Formula; System; Theory; Remark; Energy of the saddle point relative to the starting site, without zero-point energy [eV]
inward transport of atomic nitrogen at the PtSi (011) facet terminated by silicon; axes b < a < c, 1.3 N atoms/nm², from its most stable site on the surface to that up to 2.37 Å deep; r2SCAN+rVV10 on rescaled rev-vdW-DF2 geometries; "not checked against measurements; metastable, as a structure with a displaced host atom lies lower; the saddle leads to a state with a displaced host atom; not the effective barrier, as the route passes a lower minimum that would trap the atom"; 1.28
O out-diffusion at Si-terminated Mo3Si(110); O_sub → O_ads between lowest-energy sites, starting depth ≤ 2.15 Å, weakest-bound of 7 adatoms per cell (10.3 nm⁻²), the rest coadsorbed; rev-vdW-DF2; "not checked against measurements; metastable, as a structure with another adatom moved lies over 1 eV lower; not the effective barrier, as the route passes a lower minimum that would trap the atom"; 0.02
outward diffusion of F at the Ni-terminated δ-Ni2Si(100) surface; b shortest, c longest (b < a < c), F layer of 5.7 nm⁻², 3 per cell, least tightly bound atom from its most stable site at depth ≤ 2.15 Å to its most stable site on the surface, with the others still on the surface; BEEF-vdW on rescaled rev-vdW-DF2 geometries; "not checked against measurements; the saddle leads to a state with another adatom moved; not the effective barrier, as the route passes a lower minimum that would trap the atom"; 0.19
outward diffusion of S at the Al/Co-terminated CoAl(110) surface; 1.5 S atoms/nm², from its most stable site 2.15 to 4.3 Å deep to that on the surface; r2SCAN+rVV10 on rescaled rev-vdW-DF2 geometries; "not checked against measurements; the slab may have a lower magnetic state; magnetic, but relaxed without spin; metastable, as a structure with a displaced host atom lies lower; the saddle leads to a state with a displaced host atom; not the effective barrier, as the route passes a lower minimum that would trap the atom"; 1.47
inward migration of N at Si-terminated C49-TiSi2(021); axes a < c < b, the most weakly bound atom of an adsorbed layer of 9.8 N atoms/nm² (8 per cell), with the others left on the surface, from its most stable site on the surface to that up to 2.37 Å deep; rev-vdW-DF2; "not checked against measurements; the real surface would probably be partly covered by its own adatoms; the layer reconstructs the surface, and other reconstructions may be lower; metastable, as a structure with one of the layer's atoms under the surface lies lower; a lower route may have been missed; the highest saddle may be that of a move along the surface; not the effective barrier, as the route passes a lower minimum that would trap the atom"; 0.38
inward diffusion of B at the Si-terminated hexagonal MoSi2(10-11) surface; B areal density 1.4 nm⁻², from the energetically preferred site in the top 2.15 Å to that 2.15–4.3 Å below the surface; rev-vdW-DF2; "not checked against measurements; the saddle leads to a state with a displaced host atom; not the effective barrier, as the route passes a lower minimum that would trap the atom"; 1.22